r2SCAN meta-GGA predicts that Pd8Ga2Te (space group C2/m) has a per-atom electron population of the occupied Te(5s) states of 1.7, a Te 5s-band center vs. E$_F$ (occupied states) of -12.74 eV, a per-atom electron population of the occupied Te(5p) states of 3.9 and a Te 5p-band center vs. E$_F$ (occupied states) of -5.06 eV.
r2SCAN meta-GGA predicts that La$_2$Pd$_2$SnP (space group P-6m2) has a per-atom electron population of the occupied La(5d) states of 1.9, a La 5d-band center vs. E$_F$ (occupied states) of -2.42 eV, a per-atom electron population of the occupied La(4f) states of 0.2, a La 4f-band center vs. E$_F$ (occupied states) of -1.67 eV, a per-atom electron population of the occupied Pd(4d) states of 9.3 and a Pd 4d-band center vs. E$_F$ (occupied states) of -3.13 eV.
r2SCAN meta-GGA predicts that Na$_3$AuO$_3$ (space group P4$_2$/mnm) has a per-atom electron population of the occupied Au(5d) states of 8.8, a centroid of the occupied Au 5d PDOS (E$_{VBM}$ = 0) of -4.16 eV, a per-atom electron population of the occupied O(2p) states of 5.1 and a centroid of the occupied O 2p PDOS (E$_{VBM}$ = 0) of -1.98 eV.
r2SCAN meta-GGA gives SrCa$_2$MgAg$_4$ (space group R-3m) a per-atom electron population of the occupied Ag(4d) states of 9.9 and an Ag 4d-band center vs. E$_F$ (occupied states) of -5.05 eV.
r2SCAN+rVV10 predicts that Ba$_2$Sc$_2$Sb$_2$P (space group I4/mmm) has a per-atom electron population of the occupied Ba(5p) states of 6.0, a Ba 5p-band center vs. E$_F$ (occupied states) of -14.58 eV, a per-atom electron population of the occupied Sc(3d) states of 1.8, a Sc 3d-band center vs. E$_F$ (occupied states) of -2.80 eV, a per-atom electron population of the occupied Sb(5s) states of 1.7 and a Sb 5s-band center vs. E$_F$ (occupied states) of -9.51 eV.
r2SCAN meta-GGA gives Sc3Au (space group Immm) a per-atom electron population of the occupied Sc(3d) states of 1.9, a Sc 3d-band center vs. E$_F$ (occupied states) of -1.20 eV, a per-atom electron population of the occupied Au(5d) states of 9.5 and an Au 5d-band center vs. E$_F$ (occupied states) of -5.27 eV.
r2SCAN+rVV10 gives CsTlHI$_3$ (space group Cmcm) a per-atom electron population of the occupied Cs(5p) states of 6.0, a centroid of the occupied Cs 5p PDOS (E$_{VBM}$ = 0) of -7.94 eV, a per-atom electron population of the occupied Tl(6s) states of 2.0, a centroid of the occupied Tl 6s PDOS (E$_{VBM}$ = 0) of -4.08 eV, a per-atom electron population of the occupied Tl(6p) states of 0.9 and a per-atom electron population of the occupied H(1s) states of 0.7.
r2SCAN meta-GGA gives MgAuIn$_2$ (space group Cmcm) a per-atom electron population of the occupied Au(5d) states of 9.6, an Au 5d-band center vs. E$_F$ (occupied states) of -5.46 eV, a per-atom electron population of the occupied In(5s) states of 1.2, an In 5s-band center vs. E$_F$ (occupied states) of -5.88 eV, a per-atom electron population of the occupied In(5p) states of 2.5 and an In 5p-band center vs. E$_F$ (occupied states) of -3.47 eV.
r2SCAN meta-GGA predicts that Hf$_3$Mo$_2$Zn (space group Cmmm) has a per-atom electron population of the occupied Hf(5d) states of 3.1, a Hf 5d-band center vs. E$_F$ (occupied states) of -1.76 eV, a per-atom electron population of the occupied Mo(4d) states of 5.5, a Mo 4d-band center vs. E$_F$ (occupied states) of -1.49 eV, a per-atom electron population of the occupied Zn(3d) states of 9.9 and a Zn 3d-band center vs. E$_F$ (occupied states) of -7.16 eV.
r2SCAN meta-GGA predicts that La3Mg2Ag3In (space group Amm2) has a per-atom electron population of the occupied In(5s) states of 1.3, an In 5s-band center vs. E$_F$ (occupied states) of -5.46 eV, a per-atom electron population of the occupied In(5p) states of 2.7 and an In 5p-band center vs. E$_F$ (occupied states) of -1.73 eV.
r2SCAN+U gives Mn$_6$O$_{11}$F (space group Cm) a per-atom electron population of the occupied Mn(3d) states of 4.8, a centroid of the occupied Mn 3d PDOS (E$_{VBM}$ = 0) of -4.93 eV, a per-atom electron population of the occupied O(2p) states of 4.9, a centroid of the occupied O 2p PDOS (E$_{VBM}$ = 0) of -4.03 eV, a per-atom electron population of the occupied F(2p) states of 5.6 and a centroid of the occupied F 2p PDOS (E$_{VBM}$ = 0) of -6.51 eV.
r2SCAN meta-GGA predicts that Ba$_4$YBi$_3$O$_{12}$ (space group Im-3m) has a per-atom electron population of the occupied Ba(5p) states of 5.9, a Ba 5p-band center vs. E$_F$ (occupied states) of -12.69 eV, a per-atom electron population of the occupied Y(4d) states of 1.3, an Y 4d-band center vs. E$_F$ (occupied states) of -3.70 eV, a per-atom electron population of the occupied Bi(6s) states of 1.2 and a Bi 6s-band center vs. E$_F$ (occupied states) of -9.34 eV.
r2SCAN meta-GGA gives HfZrNi$_2$Cu$_2$Al$_2$ (space group P-4m2) a per-atom electron population of the occupied Cu(3d) states of 9.7, a Cu 3d-band center vs. E$_F$ (occupied states) of -3.63 eV, a per-atom electron population of the occupied Al(3p) states of 2.7 and an Al 3p-band center vs. E$_F$ (occupied states) of -3.17 eV.
r2SCAN meta-GGA predicts that Ag3NSeO3 (space group R3c) has a per-atom electron population of the occupied Ag(4d) states of 9.8, a centroid of the occupied Ag 4d PDOS (E$_{VBM}$ = 0) of -2.64 eV, a per-atom electron population of the occupied N(2p) states of 4.3, a centroid of the occupied N 2p PDOS (E$_{VBM}$ = 0) of -3.58 eV, a per-atom electron population of the occupied Se(4p) states of 1.5 and a centroid of the occupied Se 4p PDOS (E$_{VBM}$ = 0) of -6.98 eV.
r2SCAN meta-GGA gives V$_2$Rh$_3$Pt$_3$ (space group Pmmm) a per-atom electron population of the occupied V(3d) states of 3.7, a V 3d-band center vs. E$_F$ (occupied states) of -2.37 eV, a per-atom electron population of the occupied Rh(4d) states of 8.2, a Rh 4d-band center vs. E$_F$ (occupied states) of -3.12 eV, a per-atom electron population of the occupied Pt(5d) states of 8.8 and a Pt 5d-band center vs. E$_F$ (occupied states) of -4.16 eV.
r2SCAN meta-GGA predicts that Y2HfS5 (space group Pnma) has a per-atom electron population of the occupied Y(4d) states of 1.8, a per-atom electron population of the occupied Hf(5d) states of 2.6, a per-atom electron population of the occupied S(3p) states of 4.7 and a centroid of the occupied S 3p PDOS (E$_{VBM}$ = 0) of -2.56 eV.
r2SCAN meta-GGA gives 1T-LiVS$_2$ a per-atom electron population of the occupied V(3d) states of 3.7, a V 3d-band center vs. E$_F$ (occupied states) of -2.16 eV, a per-atom electron population of the occupied S(3p) states of 4.9 and a S 3p-band center vs. E$_F$ (occupied states) of -3.47 eV.
r2SCAN meta-GGA gives Ba$_3$Sr$_2$Mg (space group Cmmm) a per-atom electron population of the occupied Ba(5p) states of 6.0 and a Ba 5p-band center vs. E$_F$ (occupied states) of -14.55 eV.
r2SCAN meta-GGA predicts that AgMn2Se4 (space group Fd-3m) has a per-atom electron population of the occupied Ag(4d) states of 9.7, an Ag 4d-band center vs. E$_F$ (occupied states) of -4.13 eV, a per-atom electron population of the occupied Mn(3d) states of 5.3, a Mn 3d-band center vs. E$_F$ (occupied states) of -3.64 eV, a per-atom electron population of the occupied Se(4p) states of 4.7 and a Se 4p-band center vs. E$_F$ (occupied states) of -3.30 eV.
r2SCAN meta-GGA gives SrPdAl5 (space group P4/mmm) a per-atom electron population of the occupied Pd(4d) states of 9.3, a Pd 4d-band center vs. E$_F$ (occupied states) of -4.60 eV, a per-atom electron population of the occupied Al(3p) states of 2.2 and an Al 3p-band center vs. E$_F$ (occupied states) of -2.98 eV.
r2SCAN+rVV10 gives CdGaIBr$_4$ (space group C2/m) a per-atom electron population of the occupied Cd(4d) states of 10, a centroid of the occupied Cd 4d PDOS (E$_{VBM}$ = 0) of -8.02 eV, a per-atom electron population of the occupied Ga(4s) states of 1.0, a centroid of the occupied Ga 4s PDOS (E$_{VBM}$ = 0) of -7.59 eV, a per-atom electron population of the occupied Ga(4p) states of 1.6 and a per-atom electron population of the occupied I(5p) states of 5.5.
r2SCAN meta-GGA gives Au$_3$InGa$_7$ (space group R-3c) a per-atom electron population of the occupied Au(5d) states of 9.5, an Au 5d-band center vs. E$_F$ (occupied states) of -5.46 eV, a per-atom electron population of the occupied In(5s) states of 1.5, an In 5s-band center vs. E$_F$ (occupied states) of -3.60 eV, a per-atom electron population of the occupied In(5p) states of 1.4 and an In 5p-band center vs. E$_F$ (occupied states) of -4.22 eV.
r2SCAN meta-GGA gives Ti$_6$MoAl (space group R-3m) a per-atom electron population of the occupied Ti(3d) states of 2.9, a Ti 3d-band center vs. E$_F$ (occupied states) of -1.24 eV, a per-atom electron population of the occupied Mo(4d) states of 5.5, a Mo 4d-band center vs. E$_F$ (occupied states) of -1.60 eV, a per-atom electron population of the occupied Al(3p) states of 2.8 and an Al 3p-band center vs. E$_F$ (occupied states) of -2.25 eV.
r2SCAN meta-GGA gives YScMg$_2$Pd$_4$ (space group R-3m) a per-atom electron population of the occupied Y(4d) states of 2.1, an Y 4d-band center vs. E$_F$ (occupied states) of -2.68 eV, a per-atom electron population of the occupied Sc(3d) states of 1.8, a Sc 3d-band center vs. E$_F$ (occupied states) of -2.55 eV, a per-atom electron population of the occupied Pd(4d) states of 9.4 and a Pd 4d-band center vs. E$_F$ (occupied states) of -3.36 eV.